- alpha-Li2O: HSEsol unit-cell parameter a 4.534 Å [experimental value: a = 4.62 Å (fluorite, X-ray diffraction)]
- baryte (BaSO4): PBE B_0 50 GPa [experimental value: bulk modulus 53 GPa (barite, isotropic polycrystalline average)]
- scheelite-type BaMoO4: r2SCAN+D4 computed energy gap 4.5 eV [experimental value: optical gap 4.3 eV (scheelite, powder, solid-state synthesis at 900 C, crystallite size 154 nm, UV-Vis absorption)]
- Nb4AlC3 MAX phase: PBE0 shear modulus (isotropic average) 165 GPa, Young's modulus of a randomly oriented polycrystal 403 GPa, Poisson coefficient ν in the isotropic approximation 0.218, stiffness matrix element C11 474 GPa, stiffness matrix element C12 127 GPa, stiffness matrix element C13 147 GPa [experimental value: shear modulus 127 GPa (413 MAX phase), Young's modulus 306 GPa (413 MAX phase), Poisson's ratio 0.2 (413 MAX phase)]